At the r²SCAN+rVV10 level, Fm-3m K2Te(111) on Fm-3m Tl2PtCl6(111) shows a work of separation of 0.330 J/m^2, a shortest nearest-neighbor distance across the interface of 3.13 Å and an interface dipole Δ of -1.59 eV.

According to r²SCAN+rVV10, a Fm-3m LaN(100)/I-4 Cu<sub>2</sub>ZnSnS<sub>4</sub>(001) junction, lattice match 2 has a work of separation of 1.55 J/m^2 and a shortest nearest-neighbor distance across the interface of 1.95 Å.

At the r²SCAN+rVV10 level, a Fm-3m PtIn<sub>2</sub>(111)/P6<sub>3</sub>/mmc BN(0001) junction (remark: this method failed a lab check: work of separation) shows a work of separation of 0.354 J/m^2.

According to r²SCAN+rVV10, the V(110)/Ti-terminated Ti<sub>2</sub>GaC(0001) interface has a work of separation of 4.79 J/m^2, a W<sub>ad</sub> (capped at 2γ_metal) of 4.79 J/m^2, a contact angle of 50.3 deg and an interface spacing of 2.39 Å.

At the r²SCAN+rVV10 level, a Pmmn Cu<sub>3</sub>Sn(001)/Im-3m W(110) junction, lattice match 3 shows a work of separation of 3.47 J/m^2, a shortest nearest-neighbor distance across the interface of 2.63 Å and a Φ(film) − Φ(substrate) of -0.314 eV.

According to r²SCAN+rVV10, a Pm-3m ErMg(110)/Fd-3m MgSc<sub>2</sub>S<sub>4</sub>(110) junction (remark: this method failed a lab check: work of separation) has a work of separation of 1.47 J/m^2.

At the r²SCAN+rVV10 level, a Fd-3m Ti<sub>2</sub>C(100)/C2/m Ni<sub>3</sub>Sn<sub>4</sub>(001) junction shows a work of separation of 2.43 J/m^2, a shortest nearest-neighbor distance across the interface of 1.96 Å and a Φ(film) − Φ(substrate) of -0.556 eV.

According to r²SCAN+rVV10, a P-3m1 CaMg<sub>2</sub>N<sub>2</sub>(0001)/P-3m1 CaZn<sub>2</sub>P<sub>2</sub>(0001) junction has a work of separation of 0.853 J/m^2, a shortest nearest-neighbor distance across the interface of 2.04 Å and an interface dipole Δ of -1.26 eV.

At the r²SCAN+rVV10 level, a Fd-3m Bi<sub>2</sub>Ir<sub>2</sub>O<sub>7</sub>(110)/F-43m SiC(110) junction (remark: this method failed a lab check: work of separation) shows a work of separation of 2.65 J/m^2.

At the r²SCAN+rVV10 level, an Im-3m Na(111)/P6<sub>3</sub>/mmc La(0001) junction shows a work of separation of 0.812 J/m^2, a shortest nearest-neighbor distance across the interface of 3.67 Å and a Φ(film) − Φ(substrate) of -0.723 eV.

According to r²SCAN+rVV10, Fm-3m CaTe(100) on Pmn21 Te2SO7(010) has a work of separation of 0.292 J/m^2, a shortest nearest-neighbor distance across the interface of 2.38 Å and an interface dipole Δ of 0.0869 eV.

At the r²SCAN+rVV10 level, a Fm-3m MgS(100)/Pa-3 FeS<sub>2</sub>(100) junction shows a work of separation of 1.22 J/m^2, a shortest nearest-neighbor distance across the interface of 2.45 Å and an interface dipole Δ of -0.961 eV.